DFT results

We ran HSE06 hybrid DFT on NiCuIn in Amm2 and found that its lowest optical phonon at the zone centre (negative if imaginary) is 49.15 cm⁻¹.